Simulation summary

Formula & Space group & Functional & Remark & Result & expt. \\
\hline
NiAs-type chromium(II) selenide & - & DFT-r2SCAN & - & D_calc 5.65 g cm⁻³; energy relative to the most stable decomposition products 38 meV per atom; cohesive energy (E_coh) 3.69 eV atom⁻¹; DOS at the Fermi level 0.32 per eV per atom & density = 6.1 g/cm³ (hexagonal, 298 K) \\
tetragonal Cr1 Fe1 Sc1 Si2 & I-4m2, No. 119 & DFT-r2SCAN & - & heat of formation -0.49 eV atom⁻¹ & - \\
GdPt2Ge2 & I4/mmm & DFT-r2SCAN & - & volume 18.7 Å^3/atom & - \\
tetragonal Mg1 O4 V1 Zn1 & P4_122, No. 91 & r2SCAN+U & - & D_calc 4.66 g cm⁻³ & - \\
trigonal Bi1 Br6 Cs2 Tl1 & P-3m1, No. 164 & r2SCAN+rVV10 & - & D_calc 4.62 g cm⁻³; energy relative to the most stable decomposition products 45 meV per atom; cohesive energy (E_coh) 2.89 eV atom⁻¹ & - \\
trigonal Cl12 Mn7 & P-3m1, No. 164 & r2SCAN+U+rVV10 & the magnetic order is undecided & largest site-resolved magnetic moment 4.49 Bohr magnetons; saturation magnetic polarisation Js 0.41 T; ferromagnetic stabilization energy relative to the lowest competing magnetic order -90 meV per magnetic atom & - \\
LiTaO2F2 & P4/nmm & r2SCAN+rVV10 & - & G 65 GPa; Young's modulus 154 GPa & - \\
rhombohedral Ca4 Mn1 S5 & R-3m, No. 166 & DFT-r2SCAN & - & volume 21.9 Å^3/atom & - \\
cubic Ag1 Br3 Cs1 & Pm-3m, No. 221 & DFT-r2SCAN & - & volume 31.8 Å^3/atom & - \\
K3LuBr6 & R3 & r2SCAN0 & - & calculated lowest direct bandgap 6.85 eV; D_calc 3.43 g cm⁻³; energy relative to the most stable decomposition products -4 meV per atom & - \\
cubic In1 Pb1 Rh2 & Fm-3m, No. 225 & DFT-r2SCAN & - & D_calc 12.43 g cm⁻³; energy relative to the most stable decomposition products 152 meV per atom; cohesive energy (E_coh) 4.20 eV atom⁻¹; DOS at the Fermi level 0.60 per eV per atom & - \\
rhombohedral Nd1 Rb1 S2 & R-3m, No. 166 & DFT-HSE06 & 4f levels left out & calculated band-gap energy 3.06 eV & - \\